DFT results

Task: estimate the optB88-vdW result for CsRb2AsO4 [I-42m] (remark: doubtful).
Answer: harmonic mean of the directional hole effective masses 3.807 m0

Task: estimate the PBEsol+D3(BJ) result for S [P3221] (under an applied pressure of 0.5 GPa).
Answer: harmonic mean of the directional hole effective masses 1.606 m0